Simulation summary

We ran r2SCAN on MgZr2Zn2 (P4/mbm) and found that its shear elastic modulus is 51.4 GPa, its elastic modulus is 131 GPa, its Poisson's coefficient ν is 0.27, its D_calc is 5.84 g cm⁻³, its K is 96.6 GPa and its AU is 2.2. When Sn5Sb4Te (Immm) is calculated with r2SCAN+rVV10, the shear elastic modulus is 28.4 GPa, the elastic modulus is 73.3 GPa, the Poisson's coefficient ν is 0.29, the D_calc is 6.94 g cm⁻³, the K is 58.2 GPa and the AU is 1.5. When Sr2GdMoO6 (P2_1/c) is calculated with r2SCAN+U, the shear elastic modulus is 65.8 GPa, the elastic modulus is 171 GPa, the Poisson's coefficient ν is 0.30, the D_calc is 6.14 g cm⁻³, the K is 142 GPa and the AU is 0.29. When AgPdP2O7 (C2) is calculated with r2SCAN, the shear elastic modulus is 41.6 GPa, the elastic modulus is 111 GPa, the Poisson's coefficient ν is 0.34, the D_calc is 4.86 g cm⁻³, the K is 111 GPa and the AU is 1.9. We ran r2SCAN+rVV10 on Ti2AsTe2 (R-3m) and found that its shear elastic modulus is 27.7 GPa, its elastic modulus is 68.7 GPa, its Poisson's coefficient ν is 0.24, its D_calc is 6.14 g cm⁻³, its K is 38.4 GPa and its AU is 2.0. We ran r2SCAN+U+rVV10 on Ni2Ge(BO3)2 (R-3) and found that its shear elastic modulus is 61.5 GPa, its elastic modulus is 161 GPa, its Poisson's coefficient ν is 0.31, its D_calc is 4.59 g cm⁻³, its K is 134 GPa and its AU is 1.3. When barium hexafluorosilicate (Fm-3m) is calculated with r2SCAN, the shear elastic modulus is 16.5 GPa, the elastic modulus is 44.5 GPa, the Poisson's coefficient ν is 0.35, the D_calc is 2.95 g cm⁻³, the K is 48.3 GPa and the AU is 11. When BaSiF6 (R-3m) is measured, the density is 4.3 g/cm³. We ran r2SCAN on Sr4AgZn (P4/mmm) and found that its shear elastic modulus is 10.6 GPa, its elastic modulus is 26.6 GPa, its Poisson's coefficient ν is 0.26, its D_calc is 3.85 g cm⁻³, its K is 18.0 GPa and its AU is 0.15. We ran r2SCAN on Sc2AgGa3 (P3m1) and found that its shear elastic modulus is 55.9 GPa, its elastic modulus is 139 GPa, its Poisson's coefficient ν is 0.24, its D_calc is 6.13 g cm⁻³, its K is 87.4 GPa and its AU is 0.21. We ran r2SCAN on YMg5Ni2 (Immm) and found that its shear elastic modulus is 26.0 GPa, its elastic modulus is 68.1 GPa, its Poisson's coefficient ν is 0.31, its D_calc is 3.45 g cm⁻³, its K is 59.6 GPa and its AU is 1.7. We ran r2SCAN on MgCuGa (Imma) and found that its shear elastic modulus is 48.7 GPa, its elastic modulus is 124 GPa, its Poisson's coefficient ν is 0.27, its D_calc is 5.68 g cm⁻³, its K is 88.5 GPa and its AU is 0.42. We ran r2SCAN on KInW2O8 (P-3m1) and found that its shear elastic modulus is 18.3 GPa, its elastic modulus is 47.1 GPa, its Poisson's coefficient ν is 0.29, its D_calc is 5.05 g cm⁻³, its K is 32.0 GPa and its AU is 1.1. We ran r2SCAN on SrAg2InAl (Imm2) and found that its shear elastic modulus is 18.0 GPa, its elastic modulus is 48.7 GPa, its Poisson's coefficient ν is 0.36, its D_calc is 6.18 g cm⁻³, its K is 55.7 GPa and its AU is 0.92. We ran r2SCAN on AgZr3S6 (R-3) and found that its shear elastic modulus is 24.1 GPa, its elastic modulus is 62.0 GPa, its Poisson's coefficient ν is 0.29, its D_calc is 4.28 g cm⁻³, its K is 44.1 GPa and its AU is 3.9. We ran r2SCAN+rVV10 on bromine monochloride (Cmcm) and found that its shear elastic modulus is 7.5 GPa, its elastic modulus is 18.8 GPa, its Poisson's coefficient ν is 0.26, its D_calc is 3.41 g cm⁻³, its K is 11.8 GPa and its AU is 1.2. When Sr5IrSnN2 (P4/mmm) is calculated with r2SCAN+rVV10, the shear elastic modulus is 30.4 GPa, the elastic modulus is 76.3 GPa, the Poisson's coefficient ν is 0.26, the D_calc is 5.20 g cm⁻³, the K is 51.6 GPa and the AU is 1.2.